Compound	Case	Functional	Remark	Removal energy (at the easiest site found, with any ligands taken from the surface) [eV]
initially bare 4H-SiC(11-20), after adsorbing 11.2 Cl per nm²	removal of one surface atom as SiCl4(g), 1.07 nm² cell	rev-vdW-DF2//r2SCAN+rVV10	not checked against measurements; a rebuilt layer, which a real surface needn't reach; an upper bound	1.84